First-principles data

Q: What does r²SCAN+rVV10 on rescaled rev-vdW-DF2 geometries give for Rh in place of one Co atom 0.1 Å below the Co/Si-terminated CoSi(100) surface (remark: the same calculation in rev-vdW-DF2 missed its lab check on pure metals; the slab may have a lower magnetic state; the clean slab may be magnetic)?
A: The formation energy of substitutional Rh on the Co site, referenced to solid Rh and ferromagnetic solid Co is -1.02 eV.

Q: What does r²SCAN+rVV10 on rescaled rev-vdW-DF2 geometries give for Pd substituting for one Si atom at a depth of 4.1 Å in Si-terminated NbSi₂(10-12) (remark: the same calculation in rev-vdW-DF2 missed its lab check on pure metals)?
A: The reaction energy ΔE for host + Pd(s) → Pd-substituted host + Si(s) is 1.56 eV.

Q: What does ωB97M-V/SMD//B3LYP-D4 with no outer waters give for the aqueous conversion of [La(C6H4O2)(OH)(H2O)4] (distorted pentagonal bipyramidal, singlet, ligand bound by 2 phenolic O) to [La(C6H4O2)(OH)(H2O)3] (trigonal prismatic, singlet, ligand bound by 2 phenolic O) (balanced by liquid water; ligand, in any protonation state: catecholate) (remark: not checked against measurements)?
A: The ΔG⦵ at 25 °C is -9.0 kJ mol⁻¹.

Q: What does RPBE give for a single Co adatom on Mo(110) with Pb in a quarter of its top layer (remark: the same calculation in r2SCAN+rVV10 missed its lab check on metal adatoms; the adatom is metastable, as it's lower once it enters or rearranges the surface; the added element's arrangement is assumed)?
A: The ΔE_ads from the free atom (negative = exothermic) is -3.403 eV.

Q: What does RPBE ΔSCF on r²SCAN+rVV10 geometries give for an O atom (in C4H10AlO; bonded to C and Al; accepting an H bond from N) of the adsorbed product of the step N-H* + AlMe2(OiPr) → N-AlMe(OiPr)* + CH4 on (111) face of TiN with NH filling all positions of the missing next nitrogen layer (coverage 1.08 per nm²) (remark: not checked against measurements; an idealized termination; the product may have lower forms; the hole is probably overscreened in this small cell)?
A: The core-level O 1s binding-energy shift (relative to O bonded to C and Al in gaseous AlMe2(OiPr), after adding the adsorbate-free surface's work function) is -2.82 eV.

Q: What does r²SCAN+rVV10//rev-vdW-DF2 give for Ru(CH₂CHCHCH₂)(CO)₃* → Ru(CH₂CHCHCH₂)(CO)₂* + CO* on NH/Ru(0001) (NH precoverage = 7.5 nm⁻²) (1.59 nm² cell) (remark: the same calculation in rev-vdW-DF2 missed its lab check on clean surfaces' barriers; a ligand is bound by another atom than usual; the layer has a lower arrangement that the search missed)?
A: The ETS − EIS, with the adsorbed reactant as initial state is 0.14 eV.

Task: estimate the ωB97M-V/SMD//B3LYP-D4 with no outer waters result for the aqueous conversion of [Ti(C6H6O7)(OH)(H2O)2]⁺ (distorted octahedral, singlet, ligand bound by 1 alcohol O and 2 carboxyl O, protonated at carboxyl O ×2) to [TiO(C6H7O7)(H2O)2]⁺ (octahedral, singlet, ligand bound by 1 alcohol OH and 2 carboxyl O, protonated at carboxyl O ×2 and coordinated alcohol O) (balanced by liquid water; ligand, in any protonation state: citrate) (remark: not checked against measurements).
Answer: ΔG⦵ at 25 °C 13.2 kJ mol⁻¹

Task: estimate the LAK on r²SCAN geometries result for SiGe (F-43m) with V on 1.56% of the Ge sites (3.7×10²⁰ cm⁻³) (ordered alloy, periodic array of neutral dopants, at the undoped r2SCAN lattice, no spin-orbit coupling) (remark: the same calculation in HSE06 missed its lab check).
Answer: calculated energy gap change of the dopant-free host with an equal number of holes in a homogeneous neutralizing background 0.007 eV, m*h,opt of the undoped host at matched carrier density with jellium compensation 0.314 m_e and unscreened Drude plasma frequency of the pure host with equivalent jellium-compensated hole doping 1.27 eV